{"compound": "Sc2ZnAl3", "space_group": "R-3m", "method": "PBEsol", "calculated band gap [eV]": 0.0}
{"compound": "Au3In4Sn2", "space_group": "I-4m2", "method": "HSEsol", "calculated band gap [eV]": 0.0}
{"compound": "yttrium germanide YGe₃", "space_group": "#63", "system": "(110) face, 11.8 Å thick film", "method": "HSE06", "calculated band gap [eV]": 0.0}
{"compound": "LaYAgCu", "space_group": "P4mm", "system": "(110) surface, 5.0 Å film", "method": "r2SCAN", "calculated band gap [eV]": 0.0}
{"compound": "Ti-Nb-Mn-Ru compound TiNbMnRu", "space_group": "#99", "system": "(110) face, 19.3 Å thick film", "method": "r2SCAN+rVV10", "calculated band gap [eV]": 0.0}
{"compound": "Ba3W2O9", "space_group": "R-3c", "method": "HSE06", "calculated band gap [eV]": 5.1}
{"compound": "CsGeBiBr6", "space_group": "P312", "system": "(11-20) surface, 7.3 Å film", "method": "r2SCAN", "calculated band gap [eV]": 3.3}
{"compound": "PbCdSn₂Te₂Se₂", "space_group": "#47", "method": "HSE06", "calculated band gap [eV]": 0.0}
{"compound": "ordered Mg₀.₂₅Cd₀.₇₅TiN₂", "space_group": "#1", "method": "PBEsol", "calculated band gap [eV]": 2.3}
{"compound": "ordered LaInZnTe₀.₅Se₂.₅", "space_group": "#6", "method": "HSE06", "calculated band gap [eV]": 1.6}
{"compound": "cesium selenide Cs₂Se", "system": "film with its surfaces parallel to the (010) planes, thickness ~10 Å, Tl replacing the outermost Cs atoms", "method": "PBEsol", "calculated band gap [eV]": 1.9}
{"compound": "titanium niobium nickel silicide TiNbNi₂Si₄", "space_group": "#99", "method": "PBEsol+DMFT", "calculated band gap [eV]": 0.0}
{"compound": "Y-Ru-Ag compound Y₄Ru₂Ag", "system": "film with its surfaces parallel to the (0001) planes, thickness: approx. 8 Å, indexing: ordered cell", "method": "HSE06", "calculated band gap [eV]": 0.0}
{"compound": "TiPd2Au4", "space_group": "C2/m", "system": "(100) surface, 4.5 Å film", "method": "HSE06", "calculated band gap [eV]": 0.0}
{"compound": "tantalum boride TaB₂", "space_group": "#141", "system": "(100) face, 4.8 Å thick film", "method": "HSE06", "calculated band gap [eV]": 0.0, "measured": "bulk TaB2 (P6/mmm): band gap = 0 eV (metallic, no gap)"}
{"compound": "ordered YAs₀.₅Sb₀.₅ (11-20) surface", "space_group": "#194", "system": "6.2 Å thick film", "method": "HSEsol", "calculated band gap [eV]": 0.5}